When scheelite-type KO4I is calculated with optB88-vdW, the computed widest DOS gap near the Fermi level EF is 2.227 eV and the computed energy gap between occupied and unoccupied states is 2.173 eV. When the (100) surface of ordered Hf0.5Ti0.5O2 [P-42_1m] (4.7-Å-thick slab) is calculated with DFT-LDA, the mean nearest-neighbour (NN) spacing is 1.846 Å, the vertical distance between the film's topmost and bottommost nuclei is 4.191 Å and the shortest interatomic distance d_min is 1.806 Å. We ran r2SCAN meta-GGA on Sn2GeN4 [P21/m] (remark: doubtful) and found that its harmonic average of the effective mass of holes over crystal directions is 5.182 m₀. When YNi2P2 [I4/mmm] is calculated with PET-OMat-S (machine-learned potential), the E_form is -1.0 eV atom⁻¹. When ordered GeTe0.75S0.25 [Pm-3m] is calculated with MACE-MPA-0 (machine-learned potential), the K0 is 54 GPa. We ran rev-vdW-DF2+U on Sc2TiSiO7 [Cm] (remark: doubtful) and found that its harmonic average of the effective mass of holes over crystal directions is 4.808 m₀. When the (10-10) surface of wurtzite HgS [P6_3mc] (10.8-Å-thick slab) is calculated with WC, the γ_surf is 0.3 J/m². When ordered MgIn2Sb0.5As0.5 [Cc] is calculated with PET-OMat-S (machine-learned potential), the Voigt–Reuss–Hill shear modulus is 7.19 GPa, the Hill-averaged Young's modulus is 19.88 GPa and the highest phonon frequency at q = 0 for the cell used in the calculation is 253.7 cm⁻¹. When the (010) surface of NiAsP [Pca2_1] (16.7-Å-thick slab) is calculated with r2SCAN meta-GGA (remark: doubtful), the density of states within about 0.2 eV of the Fermi energy is 0.123 states/eV per atom. When a vanadium atom occupying a Si lattice site (site 1 of 2) in ordered Mg0.5Zn0.5SiO3 [R3] (V doping level: 12.5%) is calculated with DFT (PBEsol), the a is 4.788 Å, the cell parameter along the c axis is 13.69 Å, the average distance from the impurity site to the 6 nearest atoms is 1.911 Å and the relative change in volume per atom is 1.532 %. We ran rev-vdW-DF2 on a neutral Se vacancy (V_Se) (site 3 of 4) in ordered Hf0.5Zr0.5SnS2Se2 [P3m1] (calculated in a cell of 36 atoms) and found that its average outward breathing displacement of the defect's nearest neighbours is 0.015 Å and its largest atomic shift in the host crystal is 0.590 Å. We ran DFT (PBEsol) on a Co atom occupying a Cu lattice site (Co_Cu) in Au3CuNi2Sn2 [Amm2] (substituted fraction x = 1/4) and found that its a is 4.117 Å, its b is 5.649 Å, its cell parameter along the c axis is 11.12 Å, its average distance from the impurity site to the 10 nearest atoms is 2.639 Å and its relative change in volume per atom is -0.494 %. When MoGaAs [I4mm] is calculated with MACE-MPA-0 (machine-learned potential), the cell volume per atom is 15 Å³/atom. When the (11-20) surface of ordered PbS0.5Se0.5 [R-3m] (4.3-Å-thick slab) is calculated with PET-MAD-S 1.6 (machine-learned potential), the γ_surf is 0.2 J/m². We ran r2SCAN meta-GGA on TiGa3 [Pm-3m] and found that its density of states within about 0.4 eV of the Fermi energy is 0.498 states/eV per atom. When a neutral Mo vacancy in BaMo6S8 [R-3] (30-atom cell) is calculated with r2SCAN meta-GGA (remark: doubtful: the average over energy may be far from the value at the Fermi level itself, and can even change the other way), the density of states within about 0.4 eV of the Fermi energy is 0.415 states/eV per atom.